LaSe(100) (Fm-3m) on a SrSn2As2(0001) (R-3m) substrate; r2SCAN+rVV10; work of separation: 0.566 J/m²; shortest distance across: 3.37 Å; contact potential: -1.48 eV
Hf2Ti2N3 (C2/m); DFT (r2SCAN); shear modulus: 138 GPa; Young's modulus: 345 GPa